DFT results

## Pb2SSe, isolated sheet
r2SCAN results
conduction band minimum below the vacuum level: 2.7 eV